First-principles data

* amorphous InGaZnO_x (In/Ga/Zn molar ratio 1/3/2), Ga atom (bonded to 4 O at 1.85 to 1.97 Å), melt-quench model no. 4, without defects: r2SCAN with semicore states (remark: such values missed their lab check; a learned potential made the glass) quadrupole coupling C_Q of ⁷¹Ga -22.3 MHz
* a-InGaZnO4 (low density, 5.53 g/cc), Ga atom (neighbours O at 1.76, 1.86, 1.90 and 2.13 Å; nearest metal Zn at 2.76 Å; 2.57 Å from the defect) at an O vacancy (charge +2; the missing O was bonded to 1 In and 2 Ga; nearest metals In at 2.1 Å, Ga at 2.6 Å, Ga at 2.6 Å, In at 3.3 Å and Zn at 3.4 Å): DFT-r2SCAN (remark: such values missed their lab check; a learned potential made the glass) quadrupole coupling C_Q of ⁷¹Ga 42.5 MHz, field-gradient asymmetry η 0.73